{"formula": "Zn₂MnO₃", "sg": "Cc, no. 9", "case": "start: HSE06", "xc": "spin-polarised G0W0 from HSE06", "onset of empty d states above EC in HSE06-based G0W0 [eV]": 4.38}
{"formula": "NiO", "sg": "Fm-3m", "case": "start: HSE06", "xc": "spin-polarised G0W0 from HSE06", "onset of empty d states above EC in HSE06-based G0W0 [eV]": 0.52}